First-principles data

Compound; Case; Functional; Remark; Bader charge of the attacked Si [e]; Bader charge of the leaving N [e]
hydrogenated a-SiCN containing 39 atom % H (Si36N22C28H54 supercell); reaction Si-N + H2S → Si-SH + H-N of one molecule with one Si-N bond, at one 1.79 Å bond picked for a low product, with the attacked Si bonded to 4 N, and the leaving N to 3 Si at angles of 112° and 127° to the bond, before the molecule comes; r2SCAN+rVV10; the glass is a bond-switching model; 3.08; -2.32